Simulation summary

GGA-PBEsol gives CdAs2 (I4_122, no. 98) an elastic stiffness constant C33 of 90.72 GPa, an elastic stiffness constant C44 of 32.14 GPa and a ν (Hill average) of 0.305.

r²SCAN gives ZnMgSSe (R3m, no. 160) a lattice parameter a of 4.007 angstrom, a lattice constant c of 19.60 angstrom, a ρ of 3.668 g/cc, an average nearest-neighbor distance ⟨d_NN⟩ of 2.394 angstrom, a minimum distance from Zn to its nearest neighbors of 2.337 angstrom and a first-shell Zn bond distance (max.) of 2.462 angstrom.

TASK gives LuKO2 (P6_3/mmc, no. 194) (+4.5% shear, axes [1-100] and [11-20]) a calculated lowest direct bandgap of 6.065 eV.

LDA predicts that NiAs-type AlP (under an applied pressure of 4 GPa) has a volume per atom of 15 Å^3/atom.